Calculated properties

Q: What does PET-OMAD-S (machine-learned potential) give for LaY<sub>2</sub>BiTe<sub>2</sub> in C2/m?
A: The volume is 30 Å³ per atom.

Task: estimate the GGA-PBEsol result for the (100) HfTa<sub>2</sub>Al<sub>2</sub> surface in P4/mbm (thickness t = 10.7 Å).
Answer: work function 4.2 eV

Task: estimate the GGA-PBEsol result for CsRbTeCl4Br2 in I-4m2.
Answer: energy of mixing from Cs2TeCl4Br2 and Rb2TeCl4Br2 in the I4/mmm structure 1.014 meV/atom

Task: estimate the GGA-PBEsol result for the neutral v<sub>O</sub> defect (site 2 of 4) in ordered Mg<sub>0.125</sub>Zn<sub>0.875</sub>O in C2 (vs. pure elements, 32 atoms/cell).
Answer: defect formation energy 3.8 eV

Q: What does HSE03 give for Mg<sub>5</sub>PdZn<sub>2</sub> in Fmmm?
A: The density of states within about 0.4 eV of the Fermi level is 0.288 states/eV per atom.

Task: estimate the HSE06 hybrid DFT result for Fe<sub>4</sub>Co<sub>3</sub>PtNi<sub>2</sub> in Amm2.
Answer: net moment 2.0 μB per atom

Task: estimate the HSE06 hybrid DFT result for the (100) surface of In2Al3Sb5 in I-4m2 (6.7 Å film).
Answer: theoretical smallest direct gap 0.983 eV

Q: What does GGA-PBEsol give for the Ge<sub>Ti</sub> defect in Ti<sub>3</sub>Se<sub>4</sub> in P6<sub>3</sub>/m (on 1 of 12 sublattice sites)?
A: The density of states within about 0.4 eV of the Fermi level is 0.609 states/eV per atom.

Task: estimate the r2SCAN+rVV10 result for ScHf2TaC4 in P2/m.
Answer: density of states within about 0.4 eV of the Fermi level 0.139 states/eV per atom

Q: What does TM give for a neutral Sb vacancy in a sheet of GaAl3N3Sb (32-atom cell) (remark: doubtful)?
A: The work function is 4.4 eV.

Q: What does HSE06 hybrid DFT give for Cd2Zn4S2Te3Se in Cm?
A: The energy of mixing from CdZn2STe2 and CdZn2SSe2 in the P3m1 structure is 5.264 meV/atom.

Q: What does LAK give for the neutral v<sub>Te</sub> defect (site 2 of 4) in a sheet of Sb<sub>6</sub>SeTe<sub>8</sub> (30 atoms/cell)?
A: The electron affinity is 4.0 eV.

Task: estimate the rVV10 result for nickel(IV) fluoride in P-1 (remark: doubtful: it relaxed to a cell whose proportions differ from the given one's by over 8%).
Answer: largest spin moment on one atom 1.687 μB

Task: estimate the DFT-LDA result for the (100) Nb<sub>2</sub>In<sub>5</sub> surface in P4/mbm (thickness t = 15.0 Å).
Answer: theoretical band gap 0.0 eV

Q: What does TM give for a (10-10) surface slab of Au<sub>5</sub>Al (thickness ≈ 13 Å, indexed as {11-20} in the underlying hexagonal cell, Hg substituted for the outermost Au)?
A: The density of states within about 0.2 eV of the Fermi level is 0.324 states/eV per atom.

Task: estimate the GGA-PBEsol result for the neutral Mo<sub>Ni</sub> defect in MoNiCu in P-6m2 (vs. pure elements, 36 atoms/cell) (remark: doubtful).
Answer: defect formation energy 1.9 eV